Calculated properties

Task: estimate the PBE0-D3(BJ)/SMD//B3LYP-D4 result for Ge-Ge bond cleavage in GeH₂(GeH₃)-GeH₃ (a cluster model of germanium) by OH⁻ in aqueous solution (2 further explicit waters, etchant at 1 mol/L, direct path with no adduct) (remark: this method missed its lab check).
Answer: ΔG(separated reactants → reactant complex) at 25 °C 27.4 kJ mol⁻¹, free energy at 25 °C of the bond-cleaved intermediate with a new group on the centre, relative to the isolated reactants 73.8 kJ mol⁻¹, ΔG of TS2 vs. separated reactants (H transfer, 25 °C) 94.1 kJ mol⁻¹ and relative free energy of the product complex (PC) at 25 °C, with the sum of the isolated reactants set to zero 47.7 kJ mol⁻¹